{"formula": "rhombohedral tristrontium dibismuthide (Sr3Bi2)", "sg": "R-3", "xc": "PET-MAD-S 1.6 (machine-learned potential)", "bulk modulus B [GPa]": 26}
{"formula": "MgTaAg6", "sg": "P4/mmm", "case": "on the lattice of MgTaPd6", "xc": "r²SCAN", "bulk modulus B [GPa]": 218}
{"formula": "monoclinic SrCaV2O7", "sg": "C2", "xc": "HSE06", "bulk modulus B [GPa]": 71}
{"formula": "triclinic C10H10Cl2ZnN6O2", "sg": "P-1", "xc": "rVV10", "bulk modulus B [GPa]": 23}
{"formula": "tetragonal Ni4Zn5", "sg": "I4/mmm", "xc": "PET-OMat-S (machine-learned potential)", "bulk modulus B [GPa]": 131}
{"formula": "RbKZnSe", "sg": "F-43m", "xc": "AM05+U", "bulk modulus B [GPa]": 15}
{"formula": "tetragonal Ti6CoZn", "sg": "I4/mmm", "xc": "PET-OMat-S (machine-learned potential)", "bulk modulus B [GPa]": 116}
{"formula": "rhombohedral Mg4Au3Pb", "sg": "R-3m", "xc": "PET-OMAD-S (machine-learned potential)", "bulk modulus B [GPa]": 67}
{"formula": "cubic Sr2UZnO6", "sg": "Fm-3m", "xc": "PBEsol+U", "bulk modulus B [GPa]": 128}
{"formula": "monoclinic Sc4GaSeS2", "sg": "P2/m", "xc": "PBEsol", "bulk modulus B [GPa]": 92}
{"formula": "cubic MgV3N", "sg": "Pm-3m", "xc": "r²SCAN", "bulk modulus B [GPa]": 199}
{"formula": "monoclinic PbZnSSe", "sg": "Cm", "xc": "MACE-MPA-0 (machine-learned potential)", "bulk modulus B [GPa]": 20}
{"formula": "cubic LiMgAl4", "sg": "F-43m", "xc": "MACE-MPA-0 (machine-learned potential)", "bulk modulus B [GPa]": 51}
{"formula": "Mg2Zr2Sc", "sg": "I4/mmm", "xc": "SevenNet-0 (machine-learned potential)", "remark": "doubtful: it relaxed to a cell whose proportions differ from the given one's by over 8%", "bulk modulus B [GPa]": 67}
{"formula": "monoclinic Cd3Al2P4", "sg": "C2/c", "xc": "r²SCAN", "bulk modulus B [GPa]": 51}
{"formula": "monoclinic Ag7Au", "sg": "C2/m", "case": "on the lattice of Ag7Cu", "xc": "SevenNet-0 (machine-learned potential)", "bulk modulus B [GPa]": 117}
{"formula": "trigonal CdHg3Zn4Se8", "sg": "P3m1", "xc": "Stillinger-Weber (force field)", "bulk modulus B [GPa]": 59}
{"formula": "trigonal Pt4Cu3AgPb8", "sg": "P-3m1", "xc": "MACE-MPA-0 (machine-learned potential)", "bulk modulus B [GPa]": 56}
{"formula": "Mo6C5", "sg": "C2/m", "case": "on the lattice of Nb6C5", "xc": "PBEsol", "bulk modulus B [GPa]": 145}
{"formula": "Ru5CoAl4", "sg": "P4/mmm", "xc": "PET-OMat-S (machine-learned potential)", "bulk modulus B [GPa]": 196}
{"formula": "trigonal BaRhO6Br", "sg": "P312", "case": "on the lattice of BaRhO6I", "xc": "PBEsol", "bulk modulus B [GPa]": 70}
{"formula": "trigonal BiGaSO6", "sg": "P312", "xc": "r²SCAN", "bulk modulus B [GPa]": 172}
{"formula": "monoclinic Ba2Zn2PSbO", "sg": "Cm", "xc": "SevenNet-0+D3(BJ) (machine-learned potential)", "remark": "doubtful: it relaxed to a cell whose proportions differ from the given one's by over 8%", "bulk modulus B [GPa]": 42}
{"formula": "triclinic Ta6S", "sg": "P-1", "xc": "r²SCAN", "bulk modulus B [GPa]": 207}